DFT results

calcium thiocyanate in #15 by GW (G0W0@r²SCAN) => theoretical direct band gap 6.24 eV, quasiparticle renormalization factor Z at the VBM 0.79, QP weight at the CBM 0.81
Au$_{2}$Y$_{3}$Si$_{3}$ in #63 by DFT-r2SCAN => theoretical electronic band gap 0.0 eV
In2GeSe in I-42d by r²SCAN+rVV10 => electron effective mass in the ab plane 0.026 m0, electron m* (∥ c) 0.027 m0
Ir4ZnAl3 in Pmmm by DFT-r2SCAN => E$_{form}$ -0.9 eV per atom
NiEuGe$_{3}$ in #107 by DFT-r2SCAN => largest sphere-integrated spin magnetic moment 6.76 μB
C18H15ClN4O2 in P-1 by r²SCAN+rVV10 => first-neighbor distance r(C–C) 1.37 angstrom, H–Cl nearest-neighbor distance 2.08 angstrom
Y6NbO12 in R-3 by DFT-r2SCAN => shear modulus of elasticity 77.4 GPa, Young's modulus 200 GPa, Poisson's ratio 0.29, theoretical density 5.28 g cm⁻³, bulk modulus B 162 GPa, Ranganathan–Ostoja-Starzewski anisotropy index 0.06
SnPuNaBr$_{6}$ in #163 by r²SCAN+rVV10 => E$_{form}$ -1.5 eV per atom
KPbPuBr6 in P42nm by r²SCAN+U => magnetic moment per atom 0.6 μB/atom
MnLi$_{5}$I$_{8}$ in #65 by r²SCAN+U+rVV10 => μ_0M_s 0.11 T, spin polarization P at the Fermi energy 100 %
ZnSrIO$_{6}$ in #149 by DFT-r2SCAN => μ_0M_s 0.093 T, spin polarization P at the Fermi energy -100 %
AuPt$_{4}$Ca$_{5}$ in #123 by DFT-r2SCAN => imaginary part of the dielectric constant due to interband transitions at 0.5 eV 14, imaginary part of the dielectric constant due to interband transitions at 0.75 eV 31, imaginary part of the dielectric constant due to interband transitions at 1 eV 41, imaginary part of the dielectric constant due to interband transitions at 1.25 eV 57, imaginary part of the dielectric constant due to interband transitions at 1.5 eV 38, imaginary part of the dielectric constant due to interband transitions at 2 eV 12
Au$_{3}$KSeS in #156 by r²SCAN+rVV10 => volume per atom 26 A^3/atom
CaTiVP$_{3}$O$_{12}$ in #9 by r²SCAN+U => average Bader volume per Ca atom 13.2 Å^3, average Bader volume per Ti atom 6.9 Å^3, average Bader volume per V atom 7.8 Å^3, average Bader volume per P atom 2.8 Å^3, average Bader volume per O atom 15.9 Å^3
Pd$_{3}$RhGe$_{2}$ in #26 by DFT-r2SCAN => density of states at the Fermi level 0.26 per eV per atom
Na2AgBiBr6 in R3 by r²SCAN+rVV10 shifted to the HSE06 gap => real part of the refractive index at 589 nm with the electric field perpendicular to c 2.18, index of refraction for c-polarized light (589 nm) 2.21
CoLa$_{2}$RaS$_{5}$ in #140 by DFT-r2SCAN => magnetic moment per atom 0.0 μB/atom
CaFeSn3 in I4mm by DFT-r2SCAN => volume per atom 25 A^3/atom
PdAsO$_{4}$ in #30 by DFT-r2SCAN => E$_{form}$ -0.8 eV per atom
HfMnGa in P63/mmc by DFT-r2SCAN => unscreened Drude plasma energy 2.30 eV, energy of the lowest-lying plasmon 16.38 eV, fraction of incident sunlight absorbed by an opaque specimen 44 %, visible transmittance T$_{vis}$ at a film thickness of 10 nm 24 %, mean interband ε″ (800–2500 nm) 38
Ca2ScNi7P3 in I-4m2 by DFT-r2SCAN => Bader partial charge averaged over Ca sites 1.38 e, Bader partial charge averaged over Sc sites 1.53 e, Bader partial charge averaged over Ni sites -0.26 e, Bader partial charge averaged over P sites -0.81 e
ZnCuS$_{2}$ in #160 by DFT-r2SCAN => shear modulus of elasticity 28.8 GPa, Young's modulus 77.4 GPa, Poisson's ratio 0.35, theoretical density 4.36 g cm⁻³, bulk modulus B 83.3 GPa, Ranganathan–Ostoja-Starzewski anisotropy index 1.1
CaZn2Sn2 in P21/m, 119Sn Mössbauer spectrum by DFT-r2SCAN => site-averaged isomer shift δ$_{IS}$ (CaSnO$_{3}$ or SnO$_{2}$ reference) 2.01 mm/s
Sn$_{3}$Rh$_{9}$La$_{3}$Si$_{2}$ in #189 by DFT-r2SCAN => average Bader volume per La atom 19.1 Å^3, average Bader volume per Rh atom 18.8 Å^3, average Bader volume per Sn atom 18.1 Å^3, average Bader volume per Si atom 11.2 Å^3
La2Pd2Pt4Si in I4/mmm by DFT-r2SCAN => Pt–Si nearest-neighbor distance 2.37 angstrom, Pd–Si nearest-neighbor distance 2.41 angstrom, La–Pt nearest-neighbor distance 3.11 angstrom
In$_{7}$Ag$_{2}$Ca$_{3}$ in #166 by DFT-r2SCAN => imaginary part of the dielectric constant due to interband transitions at 0.5 eV 86, imaginary part of the dielectric constant due to interband transitions at 0.75 eV 50, imaginary part of the dielectric constant due to interband transitions at 1 eV 43, imaginary part of the dielectric constant due to interband transitions at 1.25 eV 30, imaginary part of the dielectric constant due to interband transitions at 1.5 eV 23, imaginary part of the dielectric constant due to interband transitions at 2 eV 19
Cu$_{2}$NiZr$_{3}$ in #65 by DFT-r2SCAN => worst-axis ρ$_{0λ}$ 18.7 ×10⁻¹⁶ Ω m²
SnGaRhNiLa in #129 by DFT-r2SCAN => volume per atom 20 A^3/atom
K4CrO4 in P-1 by r²SCAN+U => μ_0M_s 0.14 T
GaAg$_{3}$Sc$_{4}$ in #166 by DFT-r2SCAN => imaginary part of the dielectric constant due to interband transitions at 0.5 eV 26, imaginary part of the dielectric constant due to interband transitions at 0.75 eV 11, imaginary part of the dielectric constant due to interband transitions at 1 eV 11, imaginary part of the dielectric constant due to interband transitions at 1.25 eV 11, imaginary part of the dielectric constant due to interband transitions at 1.5 eV 11, imaginary part of the dielectric constant due to interband transitions at 2 eV 11
Mn$_{2}$Nb in #194 by DFT-r2SCAN => largest sphere-integrated spin magnetic moment 2.98 μB, min E(other magnetic orders) − min E(altermagnetic orders) -72 meV per magnetic atom
Co$_{5}$Fe$_{3}$ in #69 by DFT-r2SCAN => Bader partial charge averaged over Fe sites 0.18 e, Bader partial charge averaged over Co sites -0.11 e